Simulation summary

compound & symmetry & functional & mean atomic volume [Å3/atom] \\
\hline
EuGaAl3 & I-4m2 & GGA-PBEsol & 20 \\